Calculated properties

formula, symmetry, theory, remark, surface energy γ [J/m²]
cubic Rh₂Zr₂O₇(110) surface, No. 227, r²SCAN, may be polar, 1.61